Calculated properties

Crystal & Functional & Remark & Upper limit to log10 of the reaction efficiency k/k_coll at 100 °C (high-pressure limit) & Upper limit to log10 of the reaction efficiency k/k_coll at 200 °C (high-pressure limit) & Upper limit to log10 of the reaction efficiency k/k_coll at 300 °C (high-pressure limit) & Upper limit to log10 of the reaction efficiency k/k_coll at 400 °C (high-pressure limit) \\
\hline
the gas-phase protolysis InF3 + H2O2 → In(OOH)F2 + HF & collision-limit rate theory on ωB97M-V//ωB97X-D3(BJ) & this method missed its lab check on rates; no saddle was found, and the real rate may be far lower & -3.4 & -2.7 & -2.3 & -1.9 \\